Simulation summary

- amorphous multicomponent oxide with In, Ga and Zn cations in a mole ratio of 2:1:3, O atom (bonded to 4 Zn at 1.96 to 2.02 Å), pristine structure from quench run 4: r²SCAN with semicore states (remark: such values missed their lab check; a learned potential made the glass) quadrupole coupling C_Q of ¹⁷O -2.57 MHz
- Ru(0001)-(2×2) with 0.25 ML of O in hcp sites, C atom (bonded to 3 H and C; one of 8 alike) of intact adsorbed Hf(NEt2)4, at a coverage of 0.57/nm²: r²SCAN ΔSCF on r²SCAN+rVV10 geometries (remark: not checked against measurements) initial-state part of the C 1s shift (relative to C bonded to 3 H and C in gaseous Hf(NEt2)4, after adding the adsorbate-free surface's work function) 1.19 eV
- Ge(100)-(2×1), with one H on each dimer atom, Xe atom (no bond to the surface) of reacted XeF2 (split into Xe (with no bond to the surface) and 2 × F (on Ge)), coverage 0.78 per nm²: r²SCAN+rVV10 (remark: other products may be lower) height above the adsorbate-free surface's top heavy atom 3.1 Å
- bare monoclinic HfO2(-111), band of the antisymmetric Si-C stretch of CH3 bonded to Si (mixed with the rock of CH3 bonded to Si; 2 modes per cell) at the reacting site after the step SiMe3(NMe2) → SiMe3* + NMe2*, 1.3 nm² cell: rev-vdW-DF2 (remark: such values missed their lab check in r2SCAN+rVV10; the product may have lower forms) harmonic wavenumber (intensity-weighted mean) 664 cm-1
- cubic Y<sub>2</sub>O<sub>3</sub>, Si-H pair (Si<sub>Y</sub>–H<sub>i</sub>), charge +2, C1 symmetry, local vibrational mode: the 7th highest of 7: DFT (r2SCAN) (remark: its lab check passed, but had no case like this) isotope shift of the harmonic wavenumber (³⁰Si in place of ²⁸Si at the defect's Si) -3.2 cm-1
- the reaction Al(C2H5)3* → Al(C2H5)2* + C2H5* on Al-terminated Al3Ta(110) precovered with 5.0 C2H5 per nm², 1.4 nm² cell: RPBE//rev-vdW-DF2 (remark: the layer rearranges into a higher form than its reference, and a lower one may exist; no saddle, and the path may rise further) energy of the proposed path's top relative to the gas-phase reactant 4.34 eV
- ZB InP, Se-vacancy pair (Se<sub>P</sub>–V<sub>P</sub>), charge +1, spin 1/2, about C1 symmetry, nucleus: In with 2 P at 2.62 to 2.70 Å, 1 Se at 3.10 Å and 2 In at 3.14 to 3.29 Å, 3.14 Å from the atom with the most spin: r²SCAN on HSE06 geometries (remark: this charge is never the stable one) net spin on the atom (in its Voronoi cell) 0.120 electrons
- ZnInGaO<sub>4</sub> (#160), vanadium substituting for Zn, ordered model, q = +3, n<sub>def</sub> = 1×10²⁰ cm⁻³, without phonon-carrier scattering: PBEsol (partly with r²SCAN force constants) + T-matrix and Boltzmann transport (remark: the same calculation in r2SCAN missed its lab check on dopants that give free carriers; the defect's scattering is probably a little low; the real, disordered material conducts heat much less well) mean phonon-defect scattering rate (0.5 THz) 0.059 ns⁻¹, mean phonon-defect scattering rate (1 THz) 1.4 ns⁻¹
- AlP (F-43m) with Mg on 3.12% of the Al sites (7.6×10²⁰ cm⁻³), periodic array of neutral dopants, at the undoped r2SCAN lattice, no spin-orbit coupling: LAK on r²SCAN geometries (remark: the same calculation in HSE06 missed its lab check) calculated change in the band gap (undoped host with as many holes in jellium) 0.025 eV, optical effective mass (undoped host with as many holes in jellium) 0.674 m_e, unscreened plasma energy (undoped host with as many holes in jellium) 1.25 eV
- β-Ga<sub>2</sub>O<sub>3</sub>, Mg-Mg pair (Mg<sub>Ga</sub>–Mg<sub>Ga</sub>), charge +1, spin 3/2, on the Ga site with 6 O at a mean 2.00 Å and the Ga site with 6 O at a mean 2.00 Å, about C1 symmetry, nucleus: O with 3 Ga at 1.89 to 2.01 Å, 4.05 Å from the atom with the most spin: hybrid DFT (HSE06) net p spin on the atom (in its PAW sphere) 0.259 electrons
- interstitial F in non-crystalline Ga-Zn oxide of metal ratio Ga:Zn = 5:1, site where it relaxes to a fluoride ion in charge state -1, F coordinated to two Ga atoms at 1.94 and 1.95 Å, E<sub>F</sub> at the CBM, relative to ½F<sub>2</sub>: HISS (remark: a learned potential made the glass; not checked against measurements; one site in one model) formation energy (charge -1) -4.14 eV
- the reaction cyclo[CCHCHCHCH]* → cyclo[CCCHCHCH]* + H* on Si/Ti-terminated C54-TiSi2(131) (axes a < b < c): r²SCAN+rVV10//rev-vdW-DF2 (remark: the same calculation in rev-vdW-DF2 missed its lab check) activation barrier from the adsorbed reactant 0.94 eV
- amorphous Ga-Zn-O with Ga:Zn = 1:5, Zn atom (with a share of the trapped electrons; neighbours O at 1.96, 1.98 and 2.23 Å; nearest metal Zn at 2.42 Å; 2.22 Å from the defect) at interstitial H (charge -1; as a hydroxyl; nearest metals Zn at 2.2 Å, Zn at 2.3 Å, Zn at 2.3 Å, Zn at 2.4 Å and Zn at 2.5 Å): LAK on r²SCAN geometries (remark: such values missed their lab check; a learned potential made the glass; it may ionize in a larger cell; metals trap two of the electrons, and in HSE06 such forms are almost never as stable as charge +1) quadrupole coupling C_Q of ⁶⁷Zn 26.6 MHz, field-gradient asymmetry η 0.77
- α-cristobalite SiO2(101) with 4.9 single silanols per nm², C atom (in C2H6Al; bonded to 2 H, C and Al) of the adsorbed product of the step O-AlEt2* → O-AlHEt* + CH2=CH2 (earlier: AlEt3 monomer binds at O-H and loses Et as C2H6), coverage 0.61 per nm²: PBEsol ΔSCF on r²SCAN+rVV10 geometries (remark: not checked against measurements; the product may have lower forms) core-level C 1s binding-energy shift (relative to C bonded to 2 H, C and Al in gaseous AlEt3) -0.49 eV
- an adatom of Zr on free-standing monolayer 2H-MoSe2: hybrid DFT (HSE06) (remark: the same atoms are lower as another defect; such values missed their lab check) transition level above valence band (+1/0) 1.18 eV, transition level below conduction band (+1/0) 0.79 eV, transition level relative to the vacuum level (+1/0) -4.54 eV, transition level above valence band (0/-1) 2.02 eV, transition level below conduction band (0/-1) -0.04 eV, transition level relative to the vacuum level (0/-1) -3.70 eV
- amorphous In-Ga-O with In:Ga = 1:1, O atom (bonded to 2 In and 1 Ga; 2.98 Å from the defect) at an O vacancy holding one H (charge +1; as H on metal; the missing O was bonded to 1 In and 2 Ga; nearest metals Ga at 1.9 Å, Ga at 1.9 Å, In at 2.4 Å, In at 3.4 Å and Ga at 3.5 Å): HSE06 on r²SCAN geometries (remark: such values missed their lab check; a learned potential made the glass) quadrupole coupling C_Q of ¹⁷O 5.57 MHz